* the 180° domain wall on (21-30) in wurtzite ZnO, an IDB* with a kink every 2½ cells, whose step moves those kinks, at +2% biaxial strain across the polar axis: r²SCAN+rVV10 (remark: not checked against measurements; small changes of the gap are unreliable) calculated E$_{gap}$ (of a single domain, on the supercell's k-mesh) 1.2 eV, calculated E$_{gap}$ (with the walls, on the supercell's k-mesh) 1.2 eV, valence band edge relative to the single-domain value 0.02 eV, conduction band edge relative to a single domain's 0.02 eV
* P21/c HfO$_2$ with 3.12% of the cations replaced by Si, stress-free, Hf$_{31}$SiO$_{64}$ SQS supercell, one configuration: DFT (LDA) (remark: not checked against measurements) calculated E$_{gap}$ (counting any defect levels) 3.8 eV